First-principles data

compound; space group; system; functional; remark; result
Al3In3N2As4; P3m1; substitutional S impurity at the As site (site 3 of 4), site fraction 1/12; DFT-LDA; -; density of states N(E) averaged over approximately E_F ± 0.4 eV 0.093 states/eV per atom
OsTaSb; -; slab cut parallel to the (110) plane, ~13 Å thick, indexed on the ordered crystal's axes, outermost Sb replaced by As; r2SCAN meta-GGA; -; density of states N(E) averaged over approximately E_F ± 0.2 eV 0.223 states/eV per atom
Y2Rh3Ge; R-3m; Ca substituting for Y, 1 in 8; DFT (PBEsol); -; density of states N(E) averaged over approximately E_F ± 0.4 eV 0.542 states/eV per atom
orthorhombic perovskite yttrium orthoscandate; -; substitutional Cd impurity at the Sc site, site fraction 1/8; DFT (PBEsol); -; "total spin magnetic moment of the cell 1 μ_B; largest local magnetic moment (spin contribution) 0.147 μ_B"
potassium metaniobate (KNbO3); P4mm; -; HSE06 hybrid DFT; -; "calculated largest spacing between adjacent energy levels near the Fermi level 2.895 eV; calculated energy gap between occupied and unoccupied states 2.895 eV"
aluminum orthoniobate (AlNbO4); I41md; (110) slab, 9.1 Å slab; r2SCAN meta-GGA; -; γ_surf 1.06 J/m^2
InSbTe2; R3m; -; LAK; -; calculated energy gap between occupied and unoccupied states 0.000 eV
Ba4Ta2O9; P63/m; Ru substituting for Ta, 1 in 4; r2SCAN+D3(BJ); -; "total spin magnetic moment of the cell 3 μ_B; largest local magnetic moment (spin contribution) 1.646 μ_B"
AlMoN2; P3m1; -; AM05; -; density of states N(E) averaged over approximately E_F ± 0.4 eV 0.621 states/eV per atom
Ti2LaKO6; Imm2; substitutional Ba impurity at the La site, site fraction 1/4; DFT (PBEsol); doubtful: the moment doesn't fit the electron count, so bands are partly filled on this k-mesh; "total spin magnetic moment of the cell 0.580 μ_B; largest local magnetic moment (spin contribution) 0.037 μ_B"
Cr3V; Cmcm; neutral Cr vacancy (next to 4 Cr and 4 V), supercell of 32 atoms, under vanadium-rich conditions; r2SCAN+rVV10; -; E_form 3.32 eV
Pt2Ti; Immm; (010) slab, 5.7 Å slab; DFT (PBEsol); -; density of states N(E) averaged over approximately E_F ± 0.2 eV 0.943 states/eV per atom
RbBrF2; P63/mmc; substitutional Te impurity at the Br site, site fraction 1/8; DFT (PBEsol); doubtful: two programs disagree under PBEsol; largest local magnetic moment (spin contribution) 0.434 μ_B
ZrGa2Al; I-4m2; (100) surface, 3.9 Å film; HSE06 hybrid DFT; -; vacuum work function 4.18 eV
PdRb2H4; I4/mmm; substitutional K impurity at the Rb site, site fraction 1/8; r2SCAN meta-GGA; -; "lattice constant a 6.047 Å; c-axis lattice parameter 8.018 Å; mean distance between the dopant and its 8 nearest neighbours 2.898 Å; relative change in mean atomic volume -1.577 %"
Li2TlAsSe3S; Cm; -; DFT (PBEsol); -; average volume per atom 23.6 A^3/atom
Pt2MoSi2Ge; Pmc21; (110) slab, 9.8 Å slab; TM; -; vacuum work function 4.75 eV
CrCoP2; Pmc21; -; v2-sregTM; -; net magnetic moment μ 0.27 μB/atom
AuPd14Zr; P4/mmm; -; r2SCAN+SOC; -; density of states N(E) averaged over approximately E_F ± 0.4 eV 1.139 states/eV per atom
CrIrSc2O8; Cmmm; -; LAK; -; "density of states N(E) averaged over approximately E_F ± 0.4 eV 0.277 states/eV per atom; near-E_F spin polarization 67.70 %; largest local magnetic moment (spin contribution) 1.698 μ_B"
V3Ru4Ni; I4/mmm; -; SevenNet-l3i5 (machine-learned potential); -; lowest q = 0 optical phonon frequency ν_opt (minus sign if imaginary) -51.38 cm^-1
Cu6NiCo; P3m1; (11-20) slab, 6.2 Å slab; r2SCAN+rVV10; doubtful: it includes the strain energy of another functional's geometry; γ_surf 2.27 J/m^2
Ga3AgAu4Ca2; P-4m2; -; TPSS; -; density of states N(E) averaged over approximately E_F ± 0.4 eV 0.404 states/eV per atom
Sc2NO; C2/c; (001) slab, 11.1 Å slab; HSE06 hybrid DFT; doubtful: it includes the strain energy of another functional's geometry; γ_surf 1.35 J/m^2
PtCoMo6; P4/mmm; neutral Co vacancy, 32-atom host supercell; HISS; -; "density of states N(E) averaged over approximately E_F ± 0.4 eV 0.561 states/eV per atom; near-E_F spin polarization -1.87 %; total spin magnetic moment of the cell 6.306 μ_B; largest local magnetic moment (spin contribution) 1.982 μ_B"
Al2Au3; Pnma; (100) slab, 17.9 Å slab; r2SCAN meta-GGA; -; vacuum work function 4.37 eV
Mo3V3Si2; R32; (10-10) slab, 9.7 Å slab; r2SCAN meta-GGA; -; "average nearest-neighbor distance ⟨d_NN⟩ 2.423 Å; z_max − z_min of the slab's atomic positions 8.347 Å; minimum distance between any two atoms 2.299 Å"
CaGe4O9; C2; -; MACE-MPA-0 (machine-learned potential); -; ΔH_f -2.05 eV per atom
BaMnCoP2; -; (100) film, about 8 Å thick, with Ni for the outermost Mn; DFT (PBEsol); -; calculated band gap E_g 0.00 eV
Y2Zn2Al; P4/mbm; (100) surface, 6.9 Å film; HSE12; doubtful: it includes the strain energy of another functional's geometry; γ_surf 1.20 J/m^2
hexagonal cadmium(II) telluride; -; substitutional Sn impurity at the Te site, site fraction 1/18; r2SCAN meta-GGA; -; energy of substitution 2.97 eV
SnZn3Pt4Ca2; P-4m2; substitutional In impurity at the Zn site (5-fold site), site fraction 1/12; r2SCAN meta-GGA; -; density of states N(E) averaged over approximately E_F ± 0.4 eV 0.343 states/eV per atom